{"compound": "hafnium(IV) oxide", "space_group": "Pca21", "system": "O-site N neighboring Hf-site Sr, charge 0, spin 1/2, on the O site with 3 Hf at a mean 2.10 Å, about C1 symmetry, nucleus: Sr with 7 O at 2.34 to 2.92 Å and 1 N at 2.71 Å, part of the defect, 2.71 Å from the atom with the most spin", "method": "PBEsol on HSE06 geometries", "remark": "the electron may be partly the host's own; the isotropic part lacks core polarization", "a_iso(⁸⁷Sr) [MHz]": -0.07, "b(⁸⁷Sr) (hyperfine convention A∥ = a + 2b) [MHz]": -0.30}